GaN, Mn_Ga–Be_i center, charge +1, spin 5/2, about Cs symmetry, nucleus: Ga with 4 N at 1.91 to 1.96 Å, 3.18 Å from the atom with the most spin, mean of 2 alike by HSE06 (remark: the isotropic part lacks core polarization) => gallium-69 hyperfine parameter along the principal axis of weakest coupling 7.86 MHz, middle principal value of A(⁶⁹Ga) by magnitude 8.44 MHz, largest-magnitude principal value of the ⁶⁹Ga hyperfine tensor 10.6 MHz